Within LDA, the (010) Ga5InAs6 surface (#8) (t_film = 18.2 Å) is found to have a calculated band-gap energy of 0.6 eV.
the (001) La2SO6 surface (#15) (t_film = 7.9 Å) was studied in PBE (remark: doubtful), where its calculated band-gap energy equals 4.6 eV. Measurements on bulk La2SO6 (monoclinic, C2/c) find a band gap of 5.3 eV.
Within LDA, the (010) orthorhombic cadmium orthostannate surface (t_film = 5.0 Å) is found to have a calculated band-gap energy of 0.8 eV.
Within PBE, ZnBi2O6 (Pmn21) is found to have a calculated band-gap energy of 0.0 eV. In the lab, ZnBi2O6 (P42/mnm) shows an optical gap of 1.53 eV (diffuse reflectance).